Calculated properties

Crystal, Case, Method, Remark, Result
vacuum-separated Hf0.5Zr0.5O2 (101) slab containing 8 cation planes and constructed from the non-centrosymmetric orthorhombic structure (space group Pca2_1), "polar axis c, Hf and Zr in alternate planes, at -3% biaxial strain, bare, faces named by its polarization as cut", r²SCAN+rVV10, "not checked against measurements; the film left that phase as it relaxed, and what it became depends on the search", mean bond distance from O to its 2 nearest-neighbor cations at the surface the polarization points away from 1.98 Å; mean Bader charge qB of oxygen with 2 cation neighbours at the negatively polarised face -1.23 e; mean bond distance from O to its 3 nearest-neighbor cations at the surface the polarization points away from 2.09 Å; mean Bader charge qB of oxygen with 3 cation neighbours at the negatively polarised face -1.30 e
free-standing (100) slab of tetragonal (P42/nmc) HfO2 with 8 cation layers, "indices referred to a 3.6 × 3.6 × 5.2 Å cell, 1 O adsorbed as peroxide per 37 Å² surface cell on each side", r²SCAN+rVV10, not checked against measurements; it may have no barrier to the lower form; only metastable, mean bond distance from surface O to its 2 nearest-neighbor cations 1.99 Å; mean net Bader charge of surface O coordinated to 2 metal atoms -1.25 e; mean bond distance from surface O to its 3 nearest-neighbor cations 2.11 Å; mean net Bader charge of surface O coordinated to 3 metal atoms -1.30 e; mean bond length of peroxide O bound to 2 cations (at the surface) 2.19 Å; mean Bader charge of peroxide O bound to 2 cations (at the surface) -0.68 e
vacuum-separated ZrO2 (001) slab containing 8 cation planes and constructed from the non-centrosymmetric orthorhombic structure (space group Pca2_1), "c as the polar axis, 1×2 slab, 1 O²⁻ removed from the negative side and placed on the positive side in each 53 Å² cell", r²SCAN+rVV10, not checked against measurements, mean bond distance from O to its 2 nearest-neighbor cations at the surface the polarization points away from 2.01 Å; mean Bader charge qB of oxygen with 2 cation neighbours at the negatively polarised face -1.25 e; mean bond distance from O to its 3 nearest-neighbor cations at the surface the polarization points away from 2.17 Å; mean Bader charge qB of oxygen with 3 cation neighbours at the negatively polarised face -1.34 e; mean bond distance from O to its 4 nearest-neighbor cations at the surface the polarization points away from 2.23 Å; mean Bader charge qB of oxygen with 4 cation neighbours at the negatively polarised face -1.39 e